Computed values

compound, symmetry, system, method, result
tetragonal LaPdBi2, "P4/nmm, no. 129", -, rev-vdW-DF2, formation enthalpy -0.75 eV/atom
Ba2GaNbO6, Fm-3m, +3% biaxial strain in the (111) plane, DFT (LDA), average electronic part of the relative permittivity 5.240; long-wavelength refractive index n∞ averaged over polarisation directions 2.289; extraordinary minus ordinary refractive index -0.025
tetragonal Pb4CdS3Se2, "I4mm, no. 107", -, DFT-HSE06, cell volume per atom 26.7 Å^3/atom
cubic CuBC4N4, "P-43m, no. 215", "-2.4% (001) biaxial strain, out-of-plane dimension fixed", evGW@r2SCAN, computed VBM–CBM gap 6.31 eV